DFT-PBEsol run on NiCu3, film with its surfaces parallel to the (001) planes, ~13 Å slab cut parallel to the {10-10} planes of the hexagonal parent structure finished: density of states within about 0.2 eV of the Fermi level = 0.440 states/eV per atom
DD-PBE0 run on monoclinic ordered K1.5Na0.5AuBi (Pm) finished: theoretical widest gap near the Fermi level = 1.071 eV, theoretical gap between filled and empty levels = 1.071 eV